LDA run on Mg4SnSiO8 in P3m1, no. 156, ε = +2% along [1-100], all other strain components zero finished: hole mass (harmonic mean over directions) = 3.405 m_e
r²SCAN+rVV10 run on VPtTe4 in P2/m, on the lattice of TaPtTe4 finished: density of states within about 0.2 eV of the Fermi level = 0.455 states/eV per atom, spin polarisation near the Fermi level = 24.69 %, largest spin moment on one atom = 1.875 μB
GFN1-xTB (tight binding) run on ordered Si0.5Ge0.3Sn0.2 in Cm, no. 8 finished: volume = 24.2 Å³/atom
DD-PBE0 run on HP3-SiS2, at a pressure of 3 GPa finished: calculated band gap = 4.09 eV
HSE12s run on C3H9ClSi in P21/m, no. 11, (100) in-plane biaxial strain of +2% finished: calculated smallest direct gap = 7.273 eV
PBEsol run on CaYSe2 in R-3m finished: lowest optical phonon at the zone centre (negative if imaginary) = 148.9 cm⁻¹
SevenNet-0 (machine-learned potential) run on CoNi2Ag3In6 in Pm, no. 6 (remark: without LO-TO splitting) finished: highest zone-center phonon frequency = 211 cm-1
DD-PBE0 run on Hf2N2Se in P63/mmc, no. 194, (0001) in-plane biaxial strain of -1.6% finished: calculated band gap = 1.22 eV
OFR2 run on CaGe2S3 in P-3m1, no. 164 finished: mean electron effective mass = 0.25 m_e
RS-DDH run on PtSe2O8 in C2/m, no. 12, at the lattice parameters of PtS2O8 finished: calculated smallest direct gap = 4.269 eV
PET-OMat-S+D3(BJ) (machine-learned potential) run on BiInS3 in R3m, no. 160 finished: lowest optical phonon at the zone centre (negative if imaginary) = 45.65 cm⁻¹
HSE06+D3 run on SiP2O6F2 in P-3, no. 147, (0001) in-plane biaxial strain of +0.75% finished: volume = 11.7 Å³/atom
r²SCAN+D3(BJ) run on C18H10Te4 in P-1, no. 2, at a pressure of 4.5 GPa finished: change in volume = -17.75 %
MACE-MPA-0 (machine-learned potential) run on Pd4Zn3Al in I4/mmm, no. 139 (remark: doubtful: it relaxed to a cell whose proportions differ from the given one's by over 8%) finished: volume = 14.4 Å³/atom
r²SCAN+rVV10 run on Ta2Mo5 in C2/m finished: volume = 16.1 Å³/atom
rigid-ion Morse (force field) run on rhombohedral Zn2GeO4, -3% uniaxial strain parallel to [0001] finished: energy relative to the unstrained cell = 5.861 meV/atom, uniaxial stress, positive in tension = -4.774 GPa